Compound	Symmetry	System	Method	Remark	Result
Co$_{2}$Pt$_{2}$NiAl(010) surface	C2/m, No. 12	t$_{film}$ = 7.4 Å	r2SCAN	-	density of states within about 0.2 eV of the Fermi level 0.699 states/eV per atom; spin polarisation near the Fermi level -50.31 %; largest spin moment on one atom 2.084 μB
Sc4PtZn2Ga	R-3m	Lu substituting for Sc (8-fold site), 1 in 16	PBEsol	-	substitution energy 0.18 eV
Ti$_{2}$TaBi(110) surface	P4/mmm, No. 123	t$_{film}$ = 4.9 Å	HSE06	-	work function 4.19 eV
Hf$_{2}$NiZnN(100) surface	P4/nmm, No. 129	t$_{film}$ = 6.8 Å	HSE06	doubtful: it includes the strain energy of another functional's geometry	surface energy 1.76 J/m²
CdHg$_{5}$Se$_{6}$	P31m, No. 157	-	Stillinger-Weber (force field)	-	elastic Debye temperature 178.0 K
CuZn$_{3}$Ga	Cmcm, No. 63	-	PBEsol	-	bulk modulus 96 GPa
Cs$_{2}$KLi$_{3}$Se$_{3}$O$_{12}$	Imm2, No. 44	-	SevenNet-0 (machine-learned potential)	doubtful: the cell and its end members may not have kept one structure	energy of mixing from CsLiSeO4 and KLiSeO4 in the F-43m structure -1.434 meV/atom
Ba$_{2}$CdTeO$_{6}$	R$\bar{3}$, No. 148	neutral cadmium on the barium site (CdBa), 30-atom host supercell, chemical potentials taken from the elemental phases	r2SCAN	-	formation energy 5.20 eV
Cu2CdGeSTe3	Cm	-	r2SCAN	-	formation energy -0.28 eV per atom
MoAl5	C2/c	Y substituting for Mo, 1 in 6	r2SCAN-L	doubtful: it includes the strain energy of another functional's geometry	substitution energy 1.59 eV
Ir4CuPd3	C222	-	HSE06	-	formation energy 0.13 eV per atom
TiRhSi(100) surface	Pnma, No. 62	t$_{film}$ = 6.2 Å	HSE06	-	density of states within about 0.2 eV of the Fermi level 0.385 states/eV per atom